W(110) (clean) vs. a-SiO2 (4.1 OH nm⁻²), initial uptake of WCl5 after the inhibitor acetylacetone (enol) (100 Pa; a layer with a one-molecule gap in each cell wherever it stays), precursor pressure of 10 Pa by transition-state theory on r2SCAN+rVV10 (no better than guessing on published processes) (remark: this method missed its lab check on sticking probabilities; first steps on ideal surfaces, not a film's selectivity; one patch of a glass that a learned potential made; the slab has a lower form; this approach missed its lab check on selectivity; uptake on W(110) may be too high) -> orders of magnitude by which uptake on W(110) is faster than on SiO2 at 250 °C 0.1, orders of magnitude by which uptake on W(110) is faster than on SiO2 at 400 °C 0.7, orders of magnitude by which uptake on W(110) is faster than on SiO2 at 550 °C 1.2